{"compound": "amorphous SiO2 with 4.1 OH per nm²", "system": "etch step (*O)3SiF + HF(g) + HF(g) → (*O)2SiF2 + *OH + HF(g) (HF breaking the Si-O back bond, with a second HF as the proton's relay), at a site where one Si atom starts bonded to F at 1.56, O at 1.61, O at 1.62, O at 1.63 Å, 1.45 nm² cell", "method": "r2SCAN+rVV10", "remark": "one patch of a glass that a learned potential made; one site of one small amorphous model; the surface is metastable, as it has a lower form", "lower-bound estimate of the imaginary harmonic frequency at the transition state [1/cm]": 688}
{"compound": "Si(100)-(2×1) passivated with one H per dimer atom (two per dimer)", "system": "etch step (*Si)2(*SiH)SnF + HF(g) + H2O(g) → (*Si)(*SiH)SnF2 + *SiH + H2O(g) (HF breaking the Sn-Si back bond, with H2O as the proton's relay; Sn in place of the reacting Si atom), surface area of 1.18 nm² per cell", "method": "r2SCAN+rVV10", "lower-bound estimate of the imaginary harmonic frequency at the transition state [1/cm]": 1056}
{"compound": "Si0.5Ge0.5(100)-(2×1), with one H on each dimer atom", "system": "etch step (*Ge)(*GeH)(*Si)SiH + HF(g) + HF(g) → (*Ge)(*GeH)(*Si)SiF + HF(g) + H2(g) (HF replacing H, with a second HF as the proton's relay), at a site where one Si atom starts bonded to H at 1.49, Si at 2.36, Ge at 2.40, Ge at 2.45 Å, 1.22 nm² cell", "method": "r2SCAN+rVV10", "remark": "one random arrangement of the alloy", "lower-bound estimate of the imaginary harmonic frequency at the transition state [1/cm]": 952}